DFT results

## copper (space group Fm-3m, #225), substitutional-interstitial Ti-N pair (Ti on the Cu site), 108 atoms in the defect-free supercell
DFT (r2SCAN) results
remark: not checked against measurements
binding energy Eb in the most energetically favorable arrangement identified (positive values indicate attraction): 1.474 eV

## Y/1H-NbS2 free-standing monolayer with one S2 double vacancy, both S atoms of a column removed (one Y atom)
r2SCAN+rVV10 on rev-vdW-DF2 geometries results
remark: this method missed its lab check; noisy, as this method makes the sheet falsely magnetic; a lower state that displaces an atom of the sheet isn't counted
E_sheet + E_free atom − E_sheet+atom at the most stable site: 6.73 eV
energy relative to an adatom on the pristine sheet at its deepest site: 0.29 eV

## Sn single atom on defective free-standing 1H-MoSe2 monolayer with a seven-atom vacancy (1 Mo + its 6 Se neighbours)
HSE06+rVV10 on r2SCAN+rVV10 geometries results
remark: the same calculation in r2SCAN+rVV10 missed its lab check; the empty opening is metastable
E_sheet + E_free atom − E_sheet+atom at the most stable site: 6.87 eV
energy relative to an adatom on the pristine sheet at its deepest site: -5.76 eV

## Ti single atom on defective free-standing 1H-MoS2 monolayer with a seven-atom vacancy (1 Mo + its 6 S neighbours)
RPBE on r2SCAN+rVV10 geometries results
remark: the same calculation in r2SCAN+rVV10 missed its lab check; the empty opening is metastable
E_sheet + E_free atom − E_sheet+atom at the most stable site: 6.97 eV
energy relative to an adatom on the pristine sheet at its deepest site: -4.89 eV

## one Ag atom on free-standing monolayer h-BN with a four-atom hole (one B and its three neighbours)
r2SCAN+rVV10 results
remark: this method missed its lab check
E_sheet + E_free atom − E_sheet+atom at the most stable site: 1.01 eV
saddle-point energy for permeation relative to the free atom: -0.94 eV
formation energy at the most stable site, referenced to bulk Ag: 2.16 eV
saddle-point energy for Ag permeation through the sheet, relative to bulk Ag: 2.22 eV
energy relative to an adatom on the pristine sheet at its deepest site: -0.71 eV
relative energy of the pass-through transition state (zero: adatom on pristine sheet): -0.65 eV

## one Co atom on free-standing pristine monolayer h-BN
rev-vdW-DF2 on r2SCAN+rVV10 geometries results
remark: the same calculation in r2SCAN+rVV10 missed its lab check
E_sheet + E_free atom − E_sheet+atom at the most stable site: 0.56 eV
saddle-point energy for permeation relative to the free atom: 4.08 eV

## single Cu atom on suspended single-layer 1T-TiS2 with one V_S in the top face
HSE06+rVV10 on r2SCAN+rVV10 geometries results
remark: the same calculation in r2SCAN+rVV10 missed its lab check
E_sheet + E_free atom − E_sheet+atom at the most stable site: 2.87 eV
saddle-point energy for permeation relative to the free atom: -1.53 eV
energy relative to an adatom on the pristine sheet at its deepest site: -0.04 eV
relative energy of the pass-through transition state (zero: adatom on pristine sheet): 1.31 eV

## one niobium atom on a suspended hexagonal BN single layer with one boron monovacancy
r2SCAN+rVV10 results
remark: this method missed its lab check
E_sheet + E_free atom − E_sheet+atom at the most stable site: 10.73 eV
saddle-point energy for permeation relative to the free atom: -9.19 eV
formation energy at the most stable site, referenced to bulk Nb: -3.97 eV
saddle-point energy for Nb permeation through the sheet, relative to bulk Nb: -2.43 eV
energy relative to an adatom on the pristine sheet at its deepest site: -9.80 eV
relative energy of the pass-through transition state (zero: adatom on pristine sheet): -8.26 eV